Calculated properties

Crystal & Case & Theory & Length of the new Si-C bond in the product [Å] & Length of the new H-Si bond in the product [Å] \\
\hline
bilayer-stepped 4H-SiC(0001), otherwise H-saturated & reaction SiH3CH3(g) → SiH2CH3* + H* (dissociative adsorption; SiH2CH3 goes to the C atom and H to the Si atom) at an atom of a step's edge and a top atom bonded to it (bare C and bare Si), A = 2.62 nm² per surface cell & r²SCAN+rVV10 & 1.93 & 1.48 \\